Compound, Space group, System, Theory, Softest optical mode frequency at q = 0 (negative if unstable) [cm-1]
ordered Mg₀.₇₅Zn₀.₂₅O, R-3m, uniaxial strain ε = +1% along [11-20], PBE, 108.5